Computed values

vdW-DF2 run on W(110) with adsorbed NH and no other surface species or termination layer, molecular adsorbate, areal density 0.88 nm⁻² (remark: the same calculation in r2SCAN+rVV10 missed its lab check) finished: E_slab+ads − E_slab − E_ads,free = -5.49 eV
vdW-DF2 run on GeMe4 adsorbed on bare Cu(111), molecular adsorbate, areal density 1.14 nm⁻² (remark: the same calculation in r2SCAN+rVV10 missed its lab check) finished: E_slab+ads − E_slab − E_ads,free = -0.36 eV